otherwise H-covered Si(001)-2×1 with its in-plane lattice constant strained by −1.5%, reaction Cl* + H* → HCl(g) (recombinative desorption) with one atom from each of two neighbouring top atoms that aren't dimerised (SiH-Cl and SiH-H), 2.29 nm² simulation cell
functional: r²SCAN+rVV10
remark: this method missed its lab check on barriers; a lower path may exist
ΔE‡: 2.08 eV
reverse activation energy from the adsorbed products: 1.31 eV

amorphous SiO2 surface with a coverage of 4.1 OH/nm², etch step (*O)2SiF2 + PF3(g) → (*O)SiF3 + *OPF2 (PF3 breaking the Si-O back bond; once the site has reacted with 1 HF), Si center, neighbors before reaction F (1.57 Å), F (1.58 Å), O (1.60 Å) and O (1.61 Å), scission of the 1.61 Å bond, 1.45 nm² cell
functional: HSE06-D3(BJ)//r²SCAN+rVV10 with a ωB97M-V cluster correction
remark: r2SCAN+rVV10 missed its lab check on barriers; one patch of a glass that a learned potential made; one site of one small amorphous model; the surface is metastable, as it has a lower form
intrinsic activation barrier (referenced to the adsorbed reactants): 2.13 eV
transition-state energy relative to the separated reactants: 1.55 eV
reverse activation energy: 1.79 eV
E_a,overall (largest value of later-state energy minus earlier-state energy): 2.13 eV

Rh(111) with a terrace Cl coverage of 6.0 nm⁻², etch step *RhCl2 + *Cl → RhCl3(g) (the Rh is an adatom, and takes Cl from the terrace), in-plane supercell area: 0.99 nm2
functional: rev-vdW-DF2//r²SCAN+rVV10
remark: not checked against measurements; another form of the site takes a further ligand with no barrier; its electronic state is in doubt; r2SCAN+rVV10's magnetism here may be an artefact
kinetic barrier: 0.20 eV
reverse activation energy from the adsorbed products: 0.27 eV

clean Mo(110) surface, reaction Mo(PhEt)2 → Mo(PhEt)* + PhEt* (Mo(PhEt)2 = bis(ethylbenzene)molybdenum) at a full inhibitor layer of pyridine (bound by pyridine → C5H4N* + ½ H2; 4.6 per nm²), less one molecule per cell,, 1.54 nm² periodic slab model
functional: r²SCAN+rVV10
remark: not checked against measurements; from a constrained structure, not a true saddle
ΔE‡ (from the adsorbed state): 5.14 eV

(010) YF3, ligand transfer F* + SiCl4 → Cl* + SiFCl3, which hands Cl to a top Y atom (originally bonded to 8 F), in-plane supercell area: 1.66 nm2
functional: ωB97M-V//r²SCAN+rVV10
remark: r2SCAN+rVV10 missed its lab check on barriers
ΔE‡ relative to the adsorbed state: 0.79 eV
transition-state energy relative to the separated reactants: 0.24 eV
reverse activation energy from the adsorbed products: 1.24 eV
overall barrier including desorption (largest rise from any state to a later one): 0.79 eV

otherwise H-passivated Si(001)-2×1 surface, reaction B2H6(g) → BH3* + BH3(g) (dissociative adsorption) at the two atoms of one dimer (bare Ge and bare Ge), 2.36 nm² simulation cell
functional: ωB97M-V//r²SCAN+rVV10 with a CCSD(T) cluster correction
remark: r2SCAN+rVV10 missed its lab check on barriers; the products lie above the transition state; the saddle covers only part of the step
transition-state energy relative to the adsorbed state: 0.60 eV
transition-state energy relative to the separated reactants: 0.23 eV
overall energy barrier including desorption (largest rise from any state to a later one): 0.69 eV

amorphous Si3N4 with 4.3 NH2 and 4.3 NH per nm², reaction Hhfac → hfac* + H* (by O-H scission, opening one of the surface's Si-N bonds; Hhfac = hexafluoroacetylacetone (enol)), 1.16 nm² cell
functional: r²SCAN+rVV10
remark: this method missed its lab check on barriers; its edge-sharing tetrahedra may be unusually reactive; one patch of a glass that a learned potential made; the slab has a lower form
ΔE‡ (from the adsorbed state): 0.16 eV
transition-state energy relative to the separated reactants: -0.70 eV
max ΔE‡ from a minimum on the path: 0.45 eV

clean Ru(0001) surface, reaction C2H5O* + H2 → EtOH + H* at a full inhibitor layer of ethanol (bound by EtOH → C2H5O* + ½ H2; 5.7 per nm²), 1.57 nm² periodic slab model
functional: RPBE//r²SCAN+rVV10
remark: r2SCAN+rVV10 missed its lab check on layers' densities and losses; a barrierless path may exist; a higher saddle may lie on the way; includes a rearrangement of the surface; the adsorbed molecule has a nearly broken bond
ΔE‡ (from the adsorbed state): 0.13 eV

otherwise clean Si(001)-(2×1) with one C substituent in the nearest equivalent top site unbonded to the site, reaction BH2* → BH* + H* (decomposition of an adsorbed fragment; the group's H moves to a surface Si atom that is three or more bonds from its site, and its B atom bonds to a surface Si atom that is bonded to its site) at the two atoms of one dimer (Si-BH2 and Si-H), 2.36 nm² simulation cell
functional: RPBE//r²SCAN+rVV10
remark: r2SCAN+rVV10 missed its lab check on barriers; the reference surface relaxed to a lower form; the surface rearranged as it relaxed
ΔE‡: 1.21 eV
reverse activation energy: 0.71 eV

W(110) clean surface, reaction HfCl4 → HfCl3* + Cl* (dissociative adsorption), 1.13 nm² simulation cell
functional: r²SCAN+rVV10
remark: this method missed its lab check on barriers; a lower path may exist
transition-state energy relative to the adsorbed state: 0.08 eV
transition-state energy relative to the separated reactants: -3.02 eV
reverse activation energy: 0.01 eV
overall kinetic barrier (largest cumulative energy climb between any state and a later one): 0.08 eV

NH2/H-terminated GaN(10-10) (one NH2 per surface Ga, one H per surface N), reaction N-GaMe2* + NH2 → N-GaMe(CH2)* + NH3 (hydrogen abstraction by a radical; following N-H* + GaMe3 → N-GaMe2* + CH4; the grafted Ga is bonded to one N and one NH2 of the surface), computational cell spanning 0.99 nm^2
functional: r²SCAN+rVV10
remark: not checked against measurements
transition-state energy above the adsorbed reactants: 0.17 eV
transition-state energy relative to the separated reactants: -0.06 eV
reverse activation energy relative to the adsorbed products: 0.66 eV
overall energy barrier including desorption (largest rise from any state to a subsequent one): 0.33 eV

bare α-Al2O3(0001), ligand transfer O* + Hhfac → O-H* + hfac*, which hands hfac to a top Al atom (originally bonded to 3 O), 1.37 nm² cell
functional: rev-vdW-DF2//r²SCAN+rVV10
remark: not checked against measurements; a barrierless path may exist; a higher saddle may lie on the way; a lower path may exist; the saddle covers only a later part of the step; the saddle may be that of another motion
forward activation energy, relative to the initial state (IS): 0.55 eV
transition-state energy relative to the separated reactants: -1.90 eV
overall barrier height, max(E_j − E_i) for state j after state i: 0.55 eV